Calculated properties

* clean RuAl(110) slab, surface Ru atom (bonded to 6 Al and 4 Ru, and to O of the adsorbate; level with the adsorbate-free surface's top heavy atom) beside reacted SiMe3(OMe) (split into C3H9OSi (on Al and Ru) and CH3 (on Al and Ru)), coverage = 1.00/nm2: r2SCAN ΔSCF on r2SCAN+rVV10 geometries (remark: its lab check passed, but had no case like this; other products may be lower) binding energy offset of the ruthenium 3d5/2 photoemission peak from the substrate's own peak -0.04 eV, initial-state Ru 3d5/2 chemical shift referenced to the substrate signal 0.08 eV, screening component of the substrate-referenced ruthenium 3d5/2 binding-energy shift -0.12 eV